HSE12s predicts that ZrYB4 (#191) (2 + 2 superlattice) has a density of states within about 0.4 eV of the Fermi level of 0.177 states/eV per atom. HISS predicts that La3SbBiAs (#15) has a density of states within about 0.4 eV of the Fermi level of 0.076 states/eV per atom and a highest zone-centre vibration of the computed cell of 154.7 cm⁻¹. HSE gives In2Sc3ErN6 (#156) a density of states within about 0.4 eV of the Fermi level of 0.162 states/eV per atom, a spin polarisation near the Fermi level of -98.73 % and a largest spin moment on one atom of 2.913 μB. rev-vdW-DF2 predicts that ScLu3B8 (#191) has a density of states within about 0.4 eV of the Fermi level of 0.288 states/eV per atom. r2SCAN+rVV10 predicts that LaGe5 (#71) has a density of states within about 0.4 eV of the Fermi level of 0.386 states/eV per atom. r²SCAN gives In6TiHfSc4 (#139) (+2.25% biaxial strain in the (001) plane) (remark: doubtful: two programs disagree under PBEsol) a density of states within about 0.4 eV of the Fermi level of 0.598 states/eV per atom. In experiments on V2O3 (R-3c), the ordered moment is 1.2 μB (for V). r2SCAN+D3(BJ)-ATM gives karelianite (vanadium sesquioxide) a density of states within about 0.4 eV of the Fermi level of 0.485 states/eV per atom, a spin polarisation near the Fermi level of 99.04 % and a largest spin moment on one atom of 1.656 μB. r²SCAN predicts that Ni3Cu3Li2 (#69) has a density of states within about 0.4 eV of the Fermi level of 0.829 states/eV per atom and a highest zone-centre vibration of the computed cell of 466.3 cm⁻¹.